First-principles data

An ordered monolayer of the carboxylic acid C12H24O2 (R-COOH → RCOO* + ½ H2, R = undecyl) on bare Mo(110) (4.09 molecules per nm², 2 per cell) was studied in rev-vdW-DF2 (remark: this kind of calculation missed its lab check; a carboxylate has bent over, and binds through its carbon too), where its ML thickness (top atom of uncoated substrate to top atom of film, leaving out H) equals 12.0 angstrom. Within r2SCAN-D4//ωB97X-D3(BJ), the gas-phase dissociative ionization e⁻ + RuCpCl(CO) → RuCpCl⁺ + CO + 2 e⁻ (remark: not checked against measurements) is found to have a thermochemical threshold at 0 K of 9.41 eV. the Σ43 (761)[-111] symmetric tilt grain boundary in fcc Rh was studied in r²SCAN (remark: a lower structure may exist; may depend on the cell's size), where its largest cavity radius, center to nearest nucleus equals 2.06 angstrom. the gas-phase ion-pair formation e⁻ + AlCl(OMe) → Al(OMe)⁺ + Cl⁻ + e⁻ was studied in PBE0-D3(BJ)//ωB97X-D3(BJ) (remark: not checked against measurements), where its thermochemical threshold at 0 K equals 8.22 eV. Within r2SCAN on HSE06 geometries, Cu on Ti's site in rutile TiO2 in P42/mnm (charge +2, spin 5/2, about C1 symmetry, nucleus: Ti with 6 O at 1.82 to 2.13 Å, 3.19 Å from the atom with the most spin) (remark: a lower, rearranged state exists) is found to have a net spin within the atom's Voronoi cell of -0.040 electrons. Within HSE06 on r2SCAN+rVV10 geometries, the tetragonal polymorph of ZrO2 (P42/nmc) with carbon replacing 6.25% of the host cations (unstressed, disorder represented by a single Zr30C2O64 quasirandom cell) (remark: not checked against measurements; the tetragonal cell is distorted, and is tetragonal only on average) is found to have a highest occupied level relative to that of the polar Pca2_1 phase, aligned at the anions of -0.14 eV and an anion-aligned conduction band edge, with the polar Pca21 phase's conduction band edge as zero of 0.17 eV. Within HSE, gallium incorporated on the silicon sublattice (Ga_Si) in β-Si3N4 (lowest-energy structure taken separately for each charge) (remark: the supercell may bias an open shell's anisotropy; not checked against measurements) is found to have a lowest principal elastic dipole moment at charge 0 (positive sign: defect expands the lattice) of 7.7 eV, an intermediate principal elastic dipole component, charge 0 (sign convention: positive = expansive) of 10.5 eV and a largest eigenvalue of the defect force-dipole tensor at charge 0 (positive when the defect expands the lattice) of 14.5 eV. Silicon incorporated on the gallium sublattice (Si_Ga) in InGaZnO4 in P2/m (Ga and Zn ordered in rows, charge +1, Cs symmetry, local vibrational mode: the 2nd highest of 4) was studied in r²SCAN (remark: its lab check passed, but had no case like this), where its ν_harm equals 853 cm-1 and its harmonic wavenumber for ²⁸Si → ³⁰Si isotopic substitution at the Si atom of the defect equals 840 cm-1. Within LAK, substitutional H at the O site in an amorphous HfO2 stack between TaN(001) electrodes (d = 1.7 Å from the electrode's outermost plane, interface 1, 3 Hf + 1 Ta coordination, 8.0×10¹³ cm^-2) (remark: one site in one model) is found to have a Bader electrons gained by the electrode from the defect of 0.51 and a Bader charge on H of -0.69 e. B_i diffusion in Cu in Fm-3m (B2H6/H2 atmosphere at 1 bar per gas, treated as a dilute solid solution with no compound precipitation) was studied in PBEsol + harmonic transition-state theory on rescaled r2SCAN geometries and vibrations (remark: the same calculation in r2SCAN missed its lab check on diffusivities), where its log10 P (permeability in atoms/m/s, T = 100 °C) equals -5.9, its log10 P (permeability in atoms/m/s, T = 400 °C) equals 9.4 and its log10 P (permeability in atoms/m/s, T = 800 °C) equals 16.6. Within r2SCAN+SOC, Li5In4 in P-3m1 (at the r2SCAN equilibrium geometry) is found to have a (ρ₀λ)_a, constant mean free path of 24.3 ×10⁻¹⁶ Ω m², a c-axis ρ₀λ figure of merit in the constant-mean-free-path approximation of 25.3 ×10⁻¹⁶ Ω m² and a ratio λ/⟨σ⟩ of mean free path to direction-averaged conductivity (constant λ) of 24.7 ×10⁻¹⁶ Ω m². the gas-phase dissociative electron attachment e⁻ + Zr(NMe2) → Zr⁻ + NMe2 was studied in B2GP-PLYP-D3(BJ)//ωB97X-D3(BJ) (remark: not checked against measurements; a ground state's spin is unsure; an atom's spin-orbit lowering may be too small), where its thermochemical threshold at 0 K equals 3.35 eV. A freestanding (001) thin film (t = 1.77 nm) of NbAs in I41md (asymmetric slab of 12 atomic layers, ordered N adlayer (8.3 atoms/nm²) on the Nb-terminated top surface, 300 K, transport along the lower-conductivity in-plane <100> direction) was studied in PBEsol + non-self-consistent spin-orbit coupling on rescaled r2SCAN geometries (remark: not checked against measurements), where its ballistic conductance normalised to width equals 6.49 G₀/nm, its Sharvin conductance per unit cross section GSh/A equals 0.287 ×10¹⁵ S/m², its ballistic conductance per unit area normalised by its bulk value equals 6.18 and its conductivity normalised by its bulk value at the same constant τ equals 5.37. Within r²SCAN, W in place of Ga with additional H near the interface of amorphous SiO2 atop amorphous InGaZnO4 in model 2 (within non-crystalline InGaZnO4, 4.0 Å from interface no. 1) (remark: one site in one model; shallow levels aren't counted) is found to have an only stable charge state within the gap of amorphous InGaZnO4 of 4 e. Within r2SCAN ΔSCF on r2SCAN+rVV10 geometries, an Al atom (in C2H8AlHfO3; bonded to 2 O and 2 C) of the adsorbed product of the step Hf-O-H* + AlMe3 → Hf-O-AlMe2* + CH4 (earlier: HfCl4 binds at O-H and loses Cl as HCl, then H2O replaces the grafted group's Cl with OH, releasing HCl (three times)) on α-cristobalite SiO2(101) with 4.9 Q³ silanols/nm² (coverage 0.61 × 10¹⁴ cm⁻²) (remark: not checked against measurements; the product may have lower forms) is found to have an Al 2p3/2 core-level shift vs. Al bonded to 3 C in gas-phase Al(CH3)3 of -0.51 eV, an initial-state part of the Al 2p3/2 shift (relative to Al bonded to 3 C in gaseous AlMe3) of 0.25 eV and a final-state (screening) part of the Al 2p3/2 shift (relative to Al bonded to 3 C in gaseous AlMe3) of -0.76 eV. Within rev-vdW-DF2, BuOH adsorbed on W(110), with half a layer of O in threefold hollows (2×1) (not dissociated, surface concentration 0.88E14 cm-2) is found to have a min. d(O–W), adsorbate O to surface W of 2.25 angstrom. the aqueous cleavage of the Si-Si bond of Si(SiH3)(CH3)(OH)-SiH3 (a cluster model of silicon with carbon) by HF (3 extra explicit H2O, [etchant] = 1 M, associative pathway) was studied in ωB97M-V/SMD//B3LYP-D4 (remark: this method missed its lab check), where its ΔG(separated reactants → reactant complex) at 25 °C equals 20.2 kJ/mol, its G(TS1) − ΣG(isolated reactants) at 25 °C (Si–F bond formation and 2 H transfers) equals 75.2 kJ/mol, its ΔGIM relative to the sum of the isolated reactants (adduct intermediate, T = 25 °C) equals 68.1 kJ/mol, its Gibbs free energy of TS2 (Si–Si cleavage with 2 H transfers) relative to the separated reactants at 25 °C equals 83.5 kJ/mol and its ΔG(separated reactants → product complex) at 25 °C equals -104.5 kJ/mol. the beryllium–titanium neutral-atom pair in isolation (lowest state found, head-on (180° c.m. scattering), c.m. energies) was studied in scalar-relativistic LDA (remark: not checked against measurements), where its minimum approach distance at an energy of 1000 eV equals 0.2828 angstrom and its minimum approach distance at an energy of 3000 eV equals 0.1626 angstrom. Within PBEsol at r2SCAN's lattice, the carbon-aluminum pair (C_Si–Al_Si) in 4H-SiC in P63mc (4H polytype, charge -1, C1 symmetry, local vibrational mode: the 3rd highest of 3, mostly of atoms other than the defect's C, in a phonon gap) (remark: its lab check passed, but had no case like this) is found to have a ν_harm of 685 cm-1. Within RPBE//rev-vdW-DF2, the reaction Ni(tmeda)Cl2* + SiH3* → Ni(tmeda)Cl* + SiH3Cl* on Ni-terminated δ-Ni2Si(100) (axes b < a < c) (tmeda: tetramethylethylenediamine) is found to have a barrier height from the separately adsorbed reactants of 1.35 eV. An O atom (bonded to 3 Ga at 1.83 to 1.98 Å) (the higher in coupling of 2 such) in Ga-Zn-O in the amorphous phase (Ga:Zn at. ratio 2:1) (sample 2, generated by quenching, no defect introduced) was studied in r²SCAN (remark: such values missed their lab check; a learned potential made the glass), where its nuclear quadrupole coupling constant C_Q of ¹⁷O equals 5.78 MHz and its asymmetry parameter of the nuclear quadrupole interaction equals 0.38. splitting of chemisorbed SiBr3I into adsorbed SiBr2I and a bromine adatom on Si-terminated MoSi2(112) with the tetragonal structure was studied in harmonic transition-state theory on r2SCAN+rVV10//rev-vdW-DF2 (remark: the same calculation in rev-vdW-DF2 missed its lab check on barriers; an adsorbate has partly split), where its decadic logarithm of the forward rate coefficient in s⁻¹ at 200 °C equals 10.8, its decadic logarithm of the forward rate coefficient in s⁻¹ at 300 °C equals 11.0 and its decadic logarithm of the forward rate coefficient in s⁻¹ at 400 °C equals 11.2. Bi substituting for Ge at an extrinsic stacking fault (ESF) on (111) in Ge in Fd-3m (q = +1, with respect to the same defect in the bulk) was studied in r2SCAN (VASP) (remark: not checked against measurements), where its site energy at 1.2 Å from the fault center (cubic stacking) equals -0.013 eV, its segregation energy in a hexagonally stacked layer 2.0 Å from the fault centre equals -0.073 eV, its segregation energy in a hexagonally stacked layer 4.5 Å from the fault centre equals -0.068 eV, its site energy at 5.3 Å from the fault center (cubic stacking) equals -0.019 eV and its site energy at 8.6 Å from the fault center (cubic stacking) equals 0.000 eV. An In atom (with a share of the trapped electrons; neighbours O at 2.07, 2.21, 2.24 and 2.33 Å; nearest metal In at 2.84 Å; 2.47 Å from the defect) at interstitial H (charge -1; as a hydroxyl; nearest metals In at 2.4 Å, In at 2.5 Å, In at 2.8 Å, In at 2.9 Å and In at 2.9 Å) in amorphous 4:1:1 indium-gallium-zinc oxide was studied in HSE06 on r2SCAN geometries (remark: such values missed their lab check, which had only other elements; a learned potential made the glass; it may ionize in a larger cell; metals trap two of the electrons, and in HSE06 such forms are almost never as stable as charge +1; includes a lasting rearrangement of the glass), where its C_Q(¹¹⁵In) equals -153 MHz and its asymmetry parameter of the nuclear quadrupole interaction equals 0.78. electron-impact cracking of SnCl2Br gas to SnClBr⁺ + Cl + 2e⁻ was studied in PBE0-D3(BJ)//ωB97X-D3(BJ) (remark: not checked against measurements), where its thermochemical threshold at 0 K equals 11.56 eV. Within r2SCAN+rVV10, the reaction [C6H6N]* + HfCp2Cl2 → Cl* + [C6H6N]Hf(C5H5)2Cl (HfCp2Cl2 = dichlorobis(cyclopentadienyl)hafnium) at a full inhibitor layer of aniline (bound by aniline + OH* → C6H6N* + H2O; 4.2 per nm²) on a-HfO2 (6.7 OH/nm²) (cell footprint 1.19 nm²) (remark: one patch of a glass that a learned potential made) is found to have a d_short(Hf-N) of the reacting pairs at the TS of 2.56 angstrom, a reacting Hf-N distance at the transition state (longer of two) of 2.75 angstrom, a d_short(Cl-Hf) of the reacting pairs at the TS of 2.58 angstrom and a reacting Cl-Hf distance at the transition state (longer of two) of 2.59 angstrom. an isolated pair of neutral Ar and Pt atoms (lowest electronic state found, relative to the separate atoms) was studied in scalar-relativistic r2SCAN (remark: not checked against measurements; lacks spin-orbit coupling, which matters here), where its interaction energy at a separation of 1.6 Å equals 8.357 eV, its interaction energy at a separation of 1.8 Å equals 2.681 eV, its interaction energy at a separation of 2 Å equals 0.730 eV, its interaction energy at a separation of 2.2 Å equals 0.252 eV, its interaction energy at a separation of 2.4 Å equals 0.250 eV and its interaction energy at a separation of 2.6 Å equals 0.055 eV. Within DD-PBE0 on r2SCAN geometries, ordinary-density a-SiO2 from a bond-switching model, with one extra Al atom (lowest-energy site per supercell, averaged over supercells) (remark: not checked against measurements; the glass is a bond-switching model) is found to have a trap level Et − Ev (3+/1+) of 4.49 eV and a trap level Et − Ev (1+/0) of 6.68 eV. the gas-phase ion-pair formation e⁻ + CoCl2(tmeda) → CoCl(tmeda)⁺ + Cl⁻ + e⁻ (tmeda: tetramethylethylenediamine) was studied in B2GP-PLYP-D3(BJ)//ωB97X-D3(BJ) (remark: not checked against measurements), where its thermochemical threshold at 0 K equals 6.18 eV. Nickel incorporated on the indium sublattice (Ni_In) in c-In2O3 (In site with S6 symmetry, charge state +1, free-carrier scattering neglected, defect concentration 1 × 10²⁰ cm⁻³, at 300 K, within the RTA) was studied in r2SCAN + T-matrix and Boltzmann transport (remark: this method missed its lab check on dopants that give free carriers; the defect's scattering is probably a little low; the change in the bonds probably reaches beyond the atoms calculated), where its cut-off frequency below which phonon modes account for 50% of the lattice heat conduction equals 1.5 THz and its mean free path below which phonons carry 50% of the heat equals 130 nm. Within RPBE//rev-vdW-DF2, the reaction Nb(CH3)3Cl2* + SiCl3* → Nb(CH3)3Cl* + SiCl4* on Si-terminated NbSi2(10-12) (remark: the surface itself rearranges; only an estimate, as no saddle converged) is found to have a barrier height from the separately adsorbed reactants of 1.36 eV. Within r2SCAN+rVV10, the ligand transfer O* + SiF4 → O-SiF3* + F*, which hands F to a top Al atom (originally bonded to 3 O) on adsorbate-free amorphous Al2O3 (simulation cell with a 1.11 nm² cross-section parallel to the surface) (remark: not checked against measurements; one patch of a glass that a learned potential made; the saddle may be that of another motion) is found to have an Ea from the adsorbed state of 0.01 eV, a relative energy of the transition state, with the separated reactants as zero of -2.13 eV, a reverse activation energy of 0.03 eV and a maximum energy climb along the reaction path, from any state to a later one of 0.01 eV.